DFT results

According to Boltzmann equation in r2SCAN+rVV10, Ga2CuAsSe2 (I-4m2) has a ratio of the best direction's lattice thermal conductivity to the worst's at 300 K by the Boltzmann equation in r2SCAN of 1.45, a lattice thermal conductivity in its worst direction at 300 K by the Boltzmann equation in r2SCAN of 8.14 W/(m K), a mean width of the phonons, as a share of their frequency, in r2SCAN with dispersion forces at 300 K of 1.5 % and a mean lattice thermal conductivity at 300 K by the Boltzmann equation in r2SCAN of 10.55 W/(m K). According to Boltzmann equation in r2SCAN+rVV10, InSbTe2 (R3m) (remark: without scattering by electrons) has a ratio of the best direction's lattice thermal conductivity to the worst's at 300 K by the Boltzmann equation in r2SCAN of 1.99, a lattice thermal conductivity in its worst direction at 300 K by the Boltzmann equation in r2SCAN of 0.39 W/(m K) and a mean lattice thermal conductivity in r2SCAN with dispersion forces at 300 K of 0.60 W/(m K).